Within PBEsol on HSE06 geometries, Li on Hf's site in monoclinic HfO2 [P21/c] (charge -2, spin 1/2, about C1 symmetry, nucleus: Hf with 7 O at 2.04 to 2.26 Å, 4.76 Å from the atom with the most spin) (remark: this charge is never the stable one; the isotropic part lacks core polarization) is found to have an isotropic ¹⁷⁷Hf hyperfine coupling a of -0.15 MHz and an axial ¹⁷⁷Hf hyperfine coupling b (A∥ = a + 2b) of 0.69 MHz.

A substitutional Si impurity at the Hf site in HfZrO4 [No. 7] (polar orthorhombic phase, Hf and Zr in alternate (001) planes, charge -1, spin 1/2, about C1 symmetry, nucleus: Hf with 7 O at 2.11 to 2.26 Å, 3.28 Å from the atom with the most spin) was studied in r2SCAN on HSE06 geometries (remark: the isotropic part lacks core polarization), where its isotropic ¹⁷⁷Hf hyperfine coupling a equals 10.2 MHz and its axial ¹⁷⁷Hf hyperfine coupling b (A∥ = a + 2b) equals 0.76 MHz.

Within hybrid DFT (HSE06), P on Si's site in HfSiO4 [I41/amd] (charge 0, spin 1/2, about C2 symmetry, nucleus: Hf with 8 O at 2.11 to 2.28 Å, 3.72 Å from the atom with the most spin, mean of 2 alike) (remark: this charge is never the stable one; the isotropic part lacks core polarization) is found to have an isotropic ¹⁷⁷Hf hyperfine coupling a of 5.17 MHz and an axial ¹⁷⁷Hf hyperfine coupling b (A∥ = a + 2b) of 0.33 MHz.